First-principles data

We ran LDA on perovskite-type LaScO3 ((111) epitaxial film at a biaxial misfit strain of -2%, P21/c phase) (remark: not checked against measurements) and found that its theoretical Eg is 3.86 eV.
When the step along [1-11] on the (110) surface of AlRu (Pm-3m) (vicinal model: unreconstructed (3 2 -1), single-height steps, terrace width = 6.1 Å) is calculated with RPBE on rescaled PBEsol geometries (remark: the same calculation in r2SCAN+rVV10 missed its lab check), the formation energy per step-edge period is 716 meV and the step line energy is 136.9 meV/Å.
When an N atom (bonded to H and 2 C, and to Cu of the surface) of intact adsorbed HNMe2 on bare (111)-oriented copper surface (coverage = 1.14/nm2) is calculated with PBEsol ΔSCF on r2SCAN+rVV10 geometries (remark: its lab check passed, but had no case like this), the N 1s XPS peak position on a Fermi-referenced binding-energy scale calibrated with one measured line is 399.88 eV.
When the reaction Si-O + HBr → Si-Br + H-O of one molecule with one Si-O bond in amorphous Si2N2O (at one 1.63 Å bond picked as typical, with the attacked Si bonded to 2 O and 2 N, and the leaving O to 2 Si at an angle of 135° to the bond) is calculated with transition-state theory on r2SCAN+rVV10 (remark: not checked against measurements; a learned potential made the glass; the highest of 2 saddles; no tunnelling or back reaction), the log10 of the pre-exponential factor in s⁻¹ at 900 °C, including the zero-point contribution is 13.5.
When nitrogen substituting for oxygen in amorphous indium zinc oxide with In:Zn = 5:1 (site average) is calculated with r²SCAN (remark: a learned potential made the glass; not checked against measurements, and a related check on crystals missed; the sites that gave a value needn't be typical), the ΔE for filling V_O with ½N2 (q = +2 → -1, EF = E_CBM, negative if favorable) is 2.48 eV and the ΔE for filling V_O with ½N2 (q = 0 → -1, EF = E_CBM, negative if favorable) is 1.31 eV.
We ran HISS on threefold-coordinated Si atom bonded to two Si and one O, close to the SiO2/Si(001) interface (1.2 Å into the Si from interface 1, total charge 0, reaction: Si• + HF → Si-F + H) (remark: one path at one site in one model; the released atom ends up bonded, not free; not checked against measurements) and found that its activation energy of the forward reaction is 1.06 eV, its reverse barrier is 2.07 eV and its reaction energy, ΔE is -1.01 eV.
When a Ga atom (neighbours O at 1.84, 1.86, 1.91, 1.99 and 2.13 Å; nearest metal Ga at 2.95 Å) in amorphous 3:1:1 indium-gallium-zinc oxide (quenched, defect-free, sample ID 1) is calculated with r2SCAN ΔSCF (remark: not checked against measurements; a learned potential made the glass), the Ga 2p XPS binding energy shift vs. the mean over Ga atoms in the defect-free film is -0.19 eV.
When trisilylamine adsorbed on hydroxylated wurtzite ZnO(10-10), with 3.0 terminal OH, 3.0 bridging OH and 3.0 H2O per nm² (coverage 0.75 per nm², intact) is calculated with rev-vdW-DF2//r2SCAN+rVV10 (remark: not checked against measurements; at best metastable, as a reacted form is lower in r2SCAN+rVV10), the binding energy to the surface (negative if bound) is -0.49 eV.